{"compound": "tetragonal Li2MgSiTe4", "space_group": "I-42m, no. 121", "method": "r2SCAN+rVV10", "magnetization M [Bohr magnetons per atom]": 0.00}
{"compound": "tetragonal Pt2CuIn", "space_group": "P4/mmm, no. 123", "system": "(221) face", "method": "r2SCAN", "specific surface energy [J m⁻²]": 1.52}
{"compound": "Ba10CuB5N12", "space_group": "C2/m", "method": "HSE06 with spin-orbit coupling", "computed bandgap [eV]": 2.12}
{"compound": "rhombohedral Li2PbTeO6", "space_group": "R3, no. 146", "system": "(11-20) face", "method": "r2SCAN+rVV10", "semilocal ionisation potential IP = E_vac − E_V [eV]": 8.30, "electron affinity χ from a semilocal functional [eV]": 6.64}
{"compound": "monoclinic GaAlO3", "space_group": "C2/c, no. 15", "method": "HSE06", "enthalpy of formation [eV atom⁻¹]": -2.56}
{"compound": "Sc2Mo3O12", "space_group": "Ia-3d", "method": "r2SCAN", "enthalpy of formation [eV atom⁻¹]": -2.63}
{"compound": "triclinic CsWMoO6F", "space_group": "P1, no. 1", "method": "HSE06", "computed bandgap [eV]": 4.16}
{"compound": "tetragonal Ga3CrO6", "space_group": "P-4m2, no. 115", "method": "r2SCAN+U", "bulk modulus [GPa]": 185}